{"formula": "Ru(Me-amd)2(CO)2 adsorbed on Ru(10-15) precovered with 23.6 B per nm²", "case": "1.69 nm² cell, Me-amd: N,N'-dimethylacetamidinate", "xc": "rev-vdW-DF2", "remark": "the search may have missed a lower arrangement of the layer", "shortest interfacial N–B bond, adsorbate N to surface B [Å]": 1.55, "shortest interfacial C–B bond, adsorbate C to surface B [Å]": 1.58, "shortest interfacial O–B bond, adsorbate O to surface B [Å]": 1.46, "length of the longest Ru-N bond within the adsorbed species [Å]": 2.34, "length of the longest C-N bond within the adsorbed species [Å]": 1.48, "longest C–C bond in the adsorbed species [Å]": 1.50}